Q: What does r²SCAN give for cleavage along a (111) plane doped with Sc at Ir sites in iridium in Fm-3m, cubic (Sc coverage 3.91 atoms nm⁻² or 1 per 4 primitive 1×1 cells, no net cell charge, cleavage through a 2.22 Å interlayer gap) (remark: this method missed its lab check)?
A: The change in relaxed cleavage energy per scandium atom (energy of segregation from the crystal to the cleaved surface, negative means embrittlement) is -0.28 eV and the relative change in relaxed cleavage energy compared with the pristine crystal is -3.5 %.